Computed values

## an O vacancy holding one H in amorphous In-Nb oxide (In:Nb = 5:1), mean over sites
HSE06 results
remark: a learned potential made the glass; not checked against measurements
insertion energy per H into the vacancy from H₂ gas, empty charge state 0, filled charge state +1, E_F = CBM (negative means favourable): -0.18 eV
insertion energy per H into the vacancy from H₂ gas, empty charge state +2, filled charge state +1, E_F = CBM (negative means favourable): -0.04 eV

## Si (space group Fd3̄m, No. 227), cleavage along a (111) plane decorated with Ni interstitials, Ni areal density 1.95 nm⁻², i.e. 1 per 4 in-plane primitive cells, uncharged cell, interlayer spacing 2.36 Å at the cut
r2SCAN+rVV10 on r2SCAN geometries results
remark: not checked against measurements
W_sep(with Ni) − W_sep(pure) per Ni atom for rigid cleavage: 0.52 eV
σ_max of the rigid traction–separation curve (estimated at the r²SCAN peak position): 20.9 GPa
relative change in peak traction compared with the pure crystal, estimated at the r2SCAN peak opening: -8.2 %

## F + Al(CH₃)₂Cl → HF + Al(CH₂)(CH₃)Cl (abstraction, gas phase)
r2SCAN-D4//ωB97X-D3(BJ) results
ΔH_rxn at 298 K: -158.4 kJ mol⁻¹

## diffusion of the pair of substitutional P and a vacancy on Ni sites along the coincidence interface of NiAl(110) with Si-terminated 3C-SiC(111), lattices matched 10:14 by surface cells, in-plane rotation 10.9°, SiC lattice strained to fit by 1.4% and -0.6%
PBEsol results
remark: the same calculation in r2SCAN missed its lab check; an idealized interface; a path might leave an antisite behind
activation energy for migration along [11̄0]: 2.92 eV
minimum migration barrier over directions, relative to the bulk value: 0.97 eV
migration barrier in the easiest direction minus the bulk's, plus the segregation energy: -0.55 eV

## the reaction AlH3(N(CH3)3)* → AlH3* + N(CH3)3* on Al-terminated D023-ZrAl3(110)
harmonic transition-state theory on optB88-vdW//rev-vdW-DF2 results
remark: the same calculation in rev-vdW-DF2 missed its lab check on barriers
200 °C forward rate constant, log10(k/s⁻¹): 6.0
300 °C forward rate constant, log10(k/s⁻¹): 7.2
400 °C forward rate constant, log10(k/s⁻¹): 8.1
base-10 logarithm of the per-site reverse rate constant in s⁻¹ at 300 °C and unit coverages: 5.0
log10 of the reactive sticking coefficient at 300 °C: 0.0

## Si₀.₅Ge₀.₅(100)-(2×1):Cl surface with one Cl bonded to each dimer atom, one impact of a neutral 15 eV Ar atom, vertical incidence, aimed 0.1 Å from the highest Si, line passing 0.64 Å from an Cl at z = +1.9 Å and 0.10 Å from an Si at z = 0 (z up from the top), slab 0 K, depth below the host's top atom, negative above
r2SCAN molecular dynamics results
remark: one trajectory, not a mean
distance between the projectile and the closest atom at time 1.3 fs: 3.70 angstrom
distance between the projectile and the closest atom at time 8.9 fs: 3.06 angstrom
distance between the projectile and the closest atom at time 16.6 fs: 2.44 angstrom
distance between the projectile and the closest atom at time 25 fs: 1.92 angstrom
distance between the projectile and the closest atom at time 29.2 fs: 1.83 angstrom
distance between the projectile and the closest atom at time 40.7 fs: 2.33 angstrom

## Ag at the Σ5 (001) twist grain boundary in fcc Ir, solute concentration at the boundary of 1 atom/0.74 nm²
PBEsol results
remark: only its sign in r2SCAN was checked against measurements
change in Griffith work of interfacial separation per solute atom (Rice-Wang, negative if embrittling), solute kept at the site where cleavage finds it: -0.85 eV

## bare (1̄11)-oriented monoclinic HfO₂ surface, one impact of a neutral 5 eV H atom, incidence along the surface normal, impact parameter 0.80 Å with respect to O at 1.2 Å depth and 1.59 Å with respect to Hf at 1.2 Å depth, surface temperature 0 K, depth counted downward from the top host atom
r2SCAN molecular dynamics results
remark: one trajectory, not a mean
depth coordinate of the projectile at time 0.3 fs: -2.16 angstrom
depth coordinate of the projectile at time 2.3 fs: -1.53 angstrom
depth coordinate of the projectile at time 4.3 fs: -0.90 angstrom
depth coordinate of the projectile at time 6.3 fs: -0.27 angstrom
depth coordinate of the projectile at time 8.5 fs: 0.35 angstrom
depth coordinate of the projectile at time 11.7 fs: 1.03 angstrom

## amorphous SnO2, reaction Sn-O + CH3OH → Sn-OCH3 + H-O of one molecule with one Sn-O bond, at one 2.09 Å bond picked for a low product, with the attacked Sn bonded to 6 O, and the leaving O to 3 Sn at angles of 106° and 124° to the bond
PBE0-D3(BJ) on r2SCAN+rVV10 geometries results
remark: the same calculation in r2SCAN+rVV10 missed its lab check on reaction energies; a learned potential made the glass; other bonds change too; the search is unsure in glasses with a metal
overall reaction energy from the free gas molecule and guest-free glass to the product (negative if downhill): 0.20 eV

## Mg adatom on Cu(110)
transition-state theory on r2SCAN+rVV10 results
remark: this method missed its lab check on barriers
hopping rate per path in the easiest direction at 25 °C: 2e+10 s⁻¹
hopping rate per path in the easiest direction at 100 °C: 5.3e+10 s⁻¹

## an O vacancy with added 2 F near the interface of amorphous Al2O3 on β-Ga2O3(-201), 0.7 Å into the amorphous Al2O3 from interface 2
HSE06 results
remark: one site in one model; a lower structure may be missing; includes a wider rearrangement of the stack; not checked against measurements
passivation reaction energy (negative if exothermic) exchanging atoms with F2 molecules (Fermi level at mid-gap of β-Ga2O3): -6.15 eV
passivation reaction energy (negative if exothermic) from 2 HF, releasing H2 (Fermi level at mid-gap of β-Ga2O3): -0.34 eV

## freestanding (100)-oriented HfO₂ thin film 6 cation layers thick, cut from the ferroelectric orthorhombic Pca2_1 phase, c as the polar axis, adsorbate-free 1×2 supercell of area 51 Å² containing 2 Dy_Hf and 1 V_O, dopants in the second cation layer from the surface
r2SCAN+rVV10 results
remark: not checked against measurements
average bond-vector distortion on doping, cation layer 1 counted from the dopant side: 0.58 angstrom
average bond-vector distortion on doping, cation layer 2 counted from the dopant side: 0.41 angstrom
average bond-vector distortion on doping, cation layer 3 counted from the dopant side: 0.18 angstrom
average bond-vector distortion on doping, cation layer 4 counted from the dopant side: 0.04 angstrom
average bond-vector distortion on doping, cation layer 5 counted from the dopant side: 0.02 angstrom
average bond-vector distortion on doping, cation layer 6 counted from the dopant side: 0.01 angstrom